DFT results

formula, symmetry, system, theory, result
Al2Cu3CoHf2, P3m1, "neutral aluminum vacancy (next to 3 Co and 3 Cu), simulation box of 32 atoms", r²SCAN+rVV10, density of states within about 0.4 eV of the Fermi level 0.522 states/eV per atom
Ga4PdPt3Y2, C222, -, LDA, density of states within about 0.4 eV of the Fermi level 0.546 states/eV per atom
InCu2Pd3, C2/m, "cadmium substituting for indium, site fraction 1/6", PBEsol, density of states within about 0.4 eV of the Fermi level 0.305 states/eV per atom
Sc2LaO4, Fd-3m, "neutral scandium-on-lanthanum antisite, simulation box of 56 atoms", PBEsol, density of states within about 0.4 eV of the Fermi level 0.406 states/eV per atom
Zn3IrNi2La3, P-6, -, LAK, density of states within about 0.4 eV of the Fermi level 0.626 states/eV per atom
MoTiCN, P6_3mc, -, optB86b-vdW, density of states within about 0.4 eV of the Fermi level 0.614 states/eV per atom; spin polarisation near the Fermi level 4.13 %; largest spin moment on one atom 0.528 μB
PtPd5Cu6, C2/m, "Au substituting for Cu (next to 6 Pd and 2 Pt), 1 in 18", HISS, density of states within about 0.4 eV of the Fermi level 0.347 states/eV per atom
PtTe, P6_3/mmc, "antimony substituting for platinum, site fraction 1/16", PBEsol, density of states within about 0.4 eV of the Fermi level 0.502 states/eV per atom
Ga2AuCuTa8, P422, -, r2SCAN, density of states within about 0.4 eV of the Fermi level 0.603 states/eV per atom
GaCrTa, C2/m, "manganese substituting for chromium, site fraction 1/12", HSE06, density of states within about 0.4 eV of the Fermi level 0.421 states/eV per atom
NiRh5Mg2B2, P4/mbm, "neutral magnesium-on-nickel antisite, simulation box of 40 atoms", LDA, density of states within about 0.4 eV of the Fermi level 0.618 states/eV per atom; spin polarisation near the Fermi level -13.29 %; net spin moment of the cell 2.06 μB; largest spin moment on one atom 0.606 μB
L12 Pt3Ag, Pm-3m, "Au substituting for Pt, 1 in 24", HSE06, density of states within about 0.4 eV of the Fermi level 0.628 states/eV per atom
Sn3RhIr2Mg3, P-62m, -, MS-PBEl, density of states within about 0.4 eV of the Fermi level 0.430 states/eV per atom
Au2PtY, I-4m2, "neutral yttrium-on-gold antisite (site 2 of 2), simulation box of 36 atoms", r²SCAN+SOC, density of states within about 0.4 eV of the Fermi level 0.350 states/eV per atom
CaAu5Ge2, Immm, -, PBEsol, density of states within about 0.4 eV of the Fermi level 0.334 states/eV per atom
Al2GaAu3, P2_1/m, -, HSEsol, density of states within about 0.4 eV of the Fermi level 0.231 states/eV per atom